DFT results

DD-PBE0 run on interstitial H in amorphous In2O3 (in cells of 150 atoms), simulation cell of 150 atoms, sample ID 1, Fermi level at the conduction band bottom, energies vs. ½H2 (remark: a learned potential made the glass; not checked against measurements; includes a lasting rearrangement of the glass) finished: formation energy at the most stable site (charge -1, as a hydroxyl beside two trapped electrons) = -0.20 eV
HISS run on interstitial H in amorphous In-W oxide (In:W = 5:1), 165-atom sample no. 3, Fermi level at the conduction band minimum, against ½H2 (remark: a learned potential made the glass; not checked against measurements) finished: formation energy at the most stable site (charge +1) = -0.42 eV, formation energy at the most stable site (charge -1, counting only the hydride at -1) = 0.03 eV, formation energy at the most stable site (charge -1, as a hydroxyl beside two trapped electrons) = -0.84 eV
r²SCAN run on H at an interstitial site in amorphous In-Ge oxide (In:Ge = 5:1 at. ratio), simulation cell of 155 atoms, sample ID 1, Fermi level at the conduction band bottom, energies vs. ½H2 (remark: a learned potential made the glass; not checked against measurements) finished: formation energy at the most stable site (charge +1) = -1.20 eV, formation energy at the most stable site (charge -1, counting only the hydride at -1) = 1.42 eV
HSE run on H at an interstitial site in amorphous In-Sn oxide (In:Sn = 9:1 at. ratio), simulation cell of 153 atoms, sample ID 6, Fermi level at the conduction band bottom, energies vs. ½H2 (remark: a learned potential made the glass; not checked against measurements; includes a lasting rearrangement of the glass) finished: formation energy at the most stable site (charge -1, as a hydroxyl beside two trapped electrons) = 0.28 eV
HISS run on H at an interstitial site in amorphous In-Zn oxide (In:Zn = 1:2 at. ratio), simulation cell of 156 atoms, sample ID 4, Fermi level at the conduction band bottom, energies vs. ½H2 (remark: a learned potential made the glass; not checked against measurements; includes a lasting rearrangement of the glass) finished: formation energy at the most stable site (charge -1, as a hydroxyl beside two trapped electrons) = 0.12 eV
HSE run on H at an interstitial site in amorphous In-W oxide (In:W = 14:1 at. ratio), simulation cell of 156 atoms, sample ID 2, Fermi level at the conduction band bottom, energies vs. ½H2 (remark: a learned potential made the glass; not checked against measurements; includes a lasting rearrangement of the glass) finished: formation energy at the most stable site (charge -1, as a hydroxyl beside two trapped electrons) = 0.14 eV
HISS run on interstitial H in amorphous In-Ga-Zn oxide (In:Ga:Zn = 1:3:2), 168-atom sample no. 6, Fermi level at the conduction band minimum, against ½H2 (remark: a learned potential made the glass; not checked against measurements) finished: formation energy at the most stable site (charge -1, counting only the hydride at -1) = 0.18 eV
DD-PBE0 run on H at an interstitial site in amorphous Sn-Zn oxide (Sn:Zn = 1:1 at. ratio), simulation cell of 155 atoms, sample ID 2, Fermi level at the conduction band bottom, energies vs. ½H2 (remark: a learned potential made the glass; not checked against measurements) finished: formation energy at the most stable site (charge +1) = -0.95 eV
HSE run on a-In-Ga-Mg-O (In:Ga:Mg = 1:1:1) containing an H_i defect, simulation cell of 154 atoms, sample ID 5, Fermi level at the conduction band bottom, energies vs. ½H2 (remark: a learned potential made the glass; not checked against measurements) finished: formation energy at the most stable site (charge +1) = -1.18 eV, formation energy at the most stable site (charge -1, counting only the hydride at -1) = 0.46 eV, formation energy at the most stable site (charge -1, as a hydroxyl beside two trapped electrons) = -0.22 eV